Cr2Pd2C, thin film exposing the (10-11) face, about 7 Å thick (on the ordered crystal's own axes), with Fe for the outermost Cr
functional: HSE
remark: doubtful
work function φ: 4.6 eV